{"compound": "bare Ti(0001)", "system": "ordered monolayer of the phosphonic acid C8H19O3P (R-PO(OH)2 → RPO3H* + ½ H2, R = octyl), 4.49 molecules per nm², 1 per cell", "method": "optB88-vdW on rev-vdW-DF2 geometries", "remark": "not checked against measurements; r2SCAN+rVV10's magnetism here may be an artefact; noisy by about 0.05 eV", "work function of the bare surface [eV]": 4.58}
{"compound": "bare Al(111)", "system": "ordered monolayer of the carboxylic acid C12H24O2 (R-COOH → RCOO* + ½ H2, R = undecyl), 3.63 molecules per nm², 1 per cell", "method": "rev-vdW-DF2", "remark": "not checked against measurements", "work function of the bare surface [eV]": 4.27}
{"compound": "clean Rh(111) single-crystal surface", "system": "ordered monolayer of the phosphonic acid C11H25O4P (R-PO(OH)2 → RPO3H* + ½ H2, R = 11-hydroxyundecyl), grafting density 4.6 molecules/nm², 2 per simulation cell", "method": "optB88-vdW on rev-vdW-DF2 geometries", "remark": "not checked against measurements; noisy by about 0.05 eV", "work function of the bare surface [eV]": 5.47}
{"compound": "clean Ag(111) single-crystal surface", "system": "ordered monolayer of the thiol C11H22S (R-SH → RS* + ½ H2, R = undec-10-enyl), grafting density 5.56 molecules/nm², 2 per simulation cell", "method": "BEEF-vdW on rev-vdW-DF2 geometries", "remark": "not checked against measurements", "work function of the bare surface [eV]": 4.65}
{"compound": "theta-TaN(0001) terminated by Ta", "system": "ordered monolayer of the thiol C10H5F17S (R-SH → RS* + ½ H2, R = 1H,1H,2H,2H-perfluorodecyl), grafting density 3.84 molecules/nm², 2 per simulation cell", "method": "optB88-vdW on rev-vdW-DF2 geometries", "remark": "not checked against measurements; noisy by about 0.05 eV", "work function of the bare surface [eV]": 5.26}
{"compound": "clean Ir(111) single-crystal surface", "system": "ordered monolayer of the phosphonic acid C11H23O3P (R-PO(OH)2 → RPO3H* + ½ H2, R = undec-10-enyl), grafting density 5.24 molecules/nm², 1 per simulation cell", "method": "r2SCAN+rVV10 on rev-vdW-DF2 geometries", "remark": "not checked against measurements", "work function of the bare surface [eV]": 5.64}